{"compound": "α-cristobalite SiO2(101) with 4.9 single Si-OH groups per nm²", "system": "reaction O-SiMe3* + BCl3 → O-BCl2* + SiMe3Cl (inhibitor's displacement; following O-H* + SiMe3(NMe2) → O-SiMe3* + HNMe2; the grafted Si is bonded to one O of the surface), 1.63 nm² cell", "method": "r²SCAN+rVV10", "remark": "not checked against measurements", "activation barrier (from the adsorbed state) [eV]": 1.79, "transition-state energy (relative to the separated reactants) [eV]": 1.12, "reverse barrier (from the adsorbed products) [eV]": 1.99, "overall barrier (largest rise from any state to a later one, desorption included) [eV]": 1.79}
{"compound": "otherwise H-passivated Si(001)-2×1 surface", "system": "reaction SiCl4(g) → SiCl3* + Cl* (dissociative adsorption) at the two atoms of one dimer (bare Si and bare Si), 2.36 nm² cell", "method": "HSE06-D3(BJ)//r²SCAN+rVV10 with a ωB97M-V cluster correction", "remark": "r2SCAN+rVV10 missed its lab check on barriers", "activation barrier (from the adsorbed state) [eV]": 0.37, "transition-state energy (relative to the separated reactants) [eV]": -0.15, "reverse barrier [eV]": 2.61, "overall barrier (largest rise from any state to a later one) [eV]": 0.37}